tetragonal LiInGa₂ (space group #123); r2SCAN meta-GGA; ρph(300 K) along the best-conducting direction (r2SCAN): 10.24 μΩ-cm; resistivity anisotropy ρ_max/ρ_min (r2SCAN): 1.02; phonon-limited resistivity at 77 K from the Ziman formula (r2SCAN): 2.16 μΩ-cm; r2SCAN phonon-limited TCR at 300 K: 0.346 % per K; electron transport lifetime τtr at 300 K (Drude model, r2SCAN): 5.1 fs; plasma energy ħω_p (r2SCAN): 9.65 eV
SrC6F (space group P-6m2); r2SCAN meta-GGA; ρph(300 K) along the best-conducting direction (r2SCAN): 4.75 μΩ-cm; resistivity anisotropy ρ_max/ρ_min (r2SCAN): 13.63; phonon-limited resistivity at 77 K from the Ziman formula (r2SCAN): 0.95 μΩ-cm; r2SCAN phonon-limited TCR at 300 K: 0.577 % per K; electron transport lifetime τtr at 300 K (Drude model, r2SCAN): 30.0 fs; plasma energy ħω_p (r2SCAN): 4.87 eV